| formula | symmetry | functional | formation energy [eV/atom] |
|---|---|---|---|
| ScNbO₄ | Pnc2 | r2SCAN | -3.35 |